DFT results

Crystal & System & Method & Remark & Result \\
\hline
8-formula-unit CaTiO$_{3}$ perovskite supercell with 4 Pb substituted for Ca & one quasi-random cell, stress-free, space group P42mc & r2SCAN+rVV10 & not checked against measurements; functionals give different forms of the perovskite cell; one mode may be slightly unstable & mean bond length of Ca 2.509 Å; shortest bond of Ca 2.350 Å; effective coordination number of Ca 8.1; largest displacement of Ca from its ideal site 0.71 Å; mean bond length of Pb 2.583 Å; shortest bond of Pb 2.398 Å \\
perovskite CaTiO3 with 1 La for Ca and 1 K for Ca in 8 formula units & lowest arrangement found, stress-free, space group R3 & r2SCAN+rVV10 & not checked against measurements & mean bond length of Ca 2.452 Å; shortest bond of Ca 2.318 Å; effective coordination number of Ca 7.1; largest displacement of Ca from its ideal site 0.33 Å; mean bond length of La 2.658 Å; shortest bond of La 2.591 Å \\